Task: estimate the r2SCAN+rVV10 result for GaGeSb [P-3m1, trigonal].
Answer: absorptive part of the interband relative permittivity at 3 eV 20 and absorptive part of the interband relative permittivity at 5 eV 11

Task: estimate the DFT-r2SCAN result for SrAgAu2Ga2 [P-3m1].
Answer: absorptive part of the interband relative permittivity at 3 eV 10 and absorptive part of the interband relative permittivity at 5 eV 4.7

Q: What does DFT-r2SCAN give for Y₂ScMgC [P4/mmm, tetragonal]?
A: The absorptive part of the interband relative permittivity at 0.5 eV is 22, the absorptive part of the interband relative permittivity at 0.75 eV is 20, the absorptive part of the interband relative permittivity at 1 eV is 17, the absorptive part of the interband relative permittivity at 1.25 eV is 19, the absorptive part of the interband relative permittivity at 1.5 eV is 14 and the absorptive part of the interband relative permittivity at 2 eV is 15.

Task: estimate the DFT-r2SCAN result for Mg₂Zr₃NiIr₂Al [Amm2, orthorhombic].
Answer: absorptive part of the interband relative permittivity at 3 eV 13 and absorptive part of the interband relative permittivity at 5 eV 7.8

Task: estimate the DFT-r2SCAN result for Mg3Au2Sn [P4/mmm].
Answer: absorptive part of the interband relative permittivity at 0.5 eV 91, absorptive part of the interband relative permittivity at 0.75 eV 38, absorptive part of the interband relative permittivity at 1 eV 26, absorptive part of the interband relative permittivity at 1.25 eV 35, absorptive part of the interband relative permittivity at 1.5 eV 25 and absorptive part of the interband relative permittivity at 2 eV 9.6

Q: What does DFT-r2SCAN give for Ni2IrSi [P4/mmm]?
A: The absorptive part of the interband relative permittivity at 0.5 eV is 57, the absorptive part of the interband relative permittivity at 0.75 eV is 48, the absorptive part of the interband relative permittivity at 1 eV is 52, the absorptive part of the interband relative permittivity at 1.25 eV is 52, the absorptive part of the interband relative permittivity at 1.5 eV is 38 and the absorptive part of the interband relative permittivity at 2 eV is 34.

Q: What does DFT-r2SCAN give for Ca₂ZrIr₄Ga₃ [P-4m2, tetragonal]?
A: The absorptive part of the interband relative permittivity at 0.5 eV is 56, the absorptive part of the interband relative permittivity at 0.75 eV is 28, the absorptive part of the interband relative permittivity at 1 eV is 21, the absorptive part of the interband relative permittivity at 1.25 eV is 21, the absorptive part of the interband relative permittivity at 1.5 eV is 23 and the absorptive part of the interband relative permittivity at 2 eV is 19.

Q: What does DFT-r2SCAN give for Pt₆B [C2/c, monoclinic]?
A: The absorptive part of the interband relative permittivity at 3 eV is 9.0 and the absorptive part of the interband relative permittivity at 5 eV is 7.1.

Task: estimate the DFT-r2SCAN result for La₂Ag₂Ga₃ [C2/m, monoclinic].
Answer: absorptive part of the interband relative permittivity at 0.5 eV 62, absorptive part of the interband relative permittivity at 0.75 eV 44, absorptive part of the interband relative permittivity at 1 eV 40, absorptive part of the interband relative permittivity at 1.25 eV 33, absorptive part of the interband relative permittivity at 1.5 eV 24 and absorptive part of the interband relative permittivity at 2 eV 22

Q: What does DFT-r2SCAN give for BaSrCa₂Pt [P4/mmm, tetragonal]?
A: The absorptive part of the interband relative permittivity at 0.5 eV is 29, the absorptive part of the interband relative permittivity at 0.75 eV is 24, the absorptive part of the interband relative permittivity at 1 eV is 20, the absorptive part of the interband relative permittivity at 1.25 eV is 19, the absorptive part of the interband relative permittivity at 1.5 eV is 15 and the absorptive part of the interband relative permittivity at 2 eV is 9.1.

Task: estimate the DFT-r2SCAN result for CaYGa₃ [Cmcm, orthorhombic].
Answer: absorptive part of the interband relative permittivity at 3 eV 11 and absorptive part of the interband relative permittivity at 5 eV 8.5

Q: What does DFT-r2SCAN give for Mg₅Al₉ [R-3m, rhombohedral]?
A: The absorptive part of the interband relative permittivity at 0.5 eV is 193, the absorptive part of the interband relative permittivity at 0.75 eV is 139, the absorptive part of the interband relative permittivity at 1 eV is 84, the absorptive part of the interband relative permittivity at 1.25 eV is 62, the absorptive part of the interband relative permittivity at 1.5 eV is 42 and the absorptive part of the interband relative permittivity at 2 eV is 24.

Task: estimate the r2SCAN+rVV10 result for AlSnSe [R-3m, rhombohedral].
Answer: absorptive part of the interband relative permittivity at 3 eV 4.1 and absorptive part of the interband relative permittivity at 5 eV 13

Q: What does DFT-r2SCAN give for Fe₂Ni₃Rh [Cmmm, orthorhombic]?
A: The absorptive part of the interband relative permittivity at 3 eV is 17 and the absorptive part of the interband relative permittivity at 5 eV is 5.4.

Q: What does DFT-r2SCAN give for Ba₂Mg₂SnSi [P4mm, tetragonal]?
A: The absorptive part of the interband relative permittivity at 0.5 eV is 9.5, the absorptive part of the interband relative permittivity at 0.75 eV is 4.4, the absorptive part of the interband relative permittivity at 1 eV is 4.5, the absorptive part of the interband relative permittivity at 1.25 eV is 4.8, the absorptive part of the interband relative permittivity at 1.5 eV is 6.4 and the absorptive part of the interband relative permittivity at 2 eV is 23.

Task: estimate the DFT-r2SCAN result for Cs₂In₇Bi [P-4m2, tetragonal].
Answer: absorptive part of the interband relative permittivity at 3 eV 14 and absorptive part of the interband relative permittivity at 5 eV 3.6

Task: estimate the r2SCAN+rVV10 result for VMoSe₂S₂ [P-6m2, hexagonal].
Answer: absorptive part of the interband relative permittivity at 3 eV 11 and absorptive part of the interband relative permittivity at 5 eV 13

Task: estimate the DFT-r2SCAN result for BaSrSn3 [Cmcm].
Answer: absorptive part of the interband relative permittivity at 0.5 eV 16, absorptive part of the interband relative permittivity at 0.75 eV 20, absorptive part of the interband relative permittivity at 1 eV 20, absorptive part of the interband relative permittivity at 1.25 eV 17, absorptive part of the interband relative permittivity at 1.5 eV 22 and absorptive part of the interband relative permittivity at 2 eV 11

Task: estimate the DFT-r2SCAN result for LaPtAuIn [F-43m, cubic].
Answer: absorptive part of the interband relative permittivity at 3 eV 11 and absorptive part of the interband relative permittivity at 5 eV 7.3

Task: estimate the DFT-r2SCAN result for Hf₆RuZn [I4/mmm, tetragonal].
Answer: absorptive part of the interband relative permittivity at 0.5 eV 85, absorptive part of the interband relative permittivity at 0.75 eV 64, absorptive part of the interband relative permittivity at 1 eV 48, absorptive part of the interband relative permittivity at 1.25 eV 33, absorptive part of the interband relative permittivity at 1.5 eV 25 and absorptive part of the interband relative permittivity at 2 eV 25

Task: estimate the DFT-r2SCAN result for Sr₂Ni₂In [Immm, orthorhombic].
Answer: absorptive part of the interband relative permittivity at 0.5 eV 54, absorptive part of the interband relative permittivity at 0.75 eV 26, absorptive part of the interband relative permittivity at 1 eV 26, absorptive part of the interband relative permittivity at 1.25 eV 26, absorptive part of the interband relative permittivity at 1.5 eV 19 and absorptive part of the interband relative permittivity at 2 eV 14

Q: What does DFT-r2SCAN give for SrIr₂In₅ [Immm, orthorhombic]?
A: The absorptive part of the interband relative permittivity at 3 eV is 8.5 and the absorptive part of the interband relative permittivity at 5 eV is 6.2.

Task: estimate the DFT-r2SCAN result for HfNi₂Pt [Cmcm, orthorhombic].
Answer: absorptive part of the interband relative permittivity at 3 eV 20 and absorptive part of the interband relative permittivity at 5 eV 10

Task: estimate the DFT-r2SCAN result for PdCuAl₂ [P4/mmm, tetragonal].
Answer: absorptive part of the interband relative permittivity at 0.5 eV 13, absorptive part of the interband relative permittivity at 0.75 eV 11, absorptive part of the interband relative permittivity at 1 eV 21, absorptive part of the interband relative permittivity at 1.25 eV 35, absorptive part of the interband relative permittivity at 1.5 eV 19 and absorptive part of the interband relative permittivity at 2 eV 22